* Sn4S5Te2Se in No. 8: GGA-PBE (remark: doubtful: it includes the strain energy of another functional's geometry) ΔHf -0.20 eV atom⁻¹
* In2BAs3 in Imm2, (100) surface, 7.8 Å film: RPBE electron affinity χ 4.10 eV
* Ge11Si in No. 156: optB88-vdW calculated energy gap between occupied and unoccupied states 0.000 eV
* Sb4S3Te3 in No. 12, (010) surface plane, 8.2 Å film: r2SCAN meta-GGA electron affinity χ 4.01 eV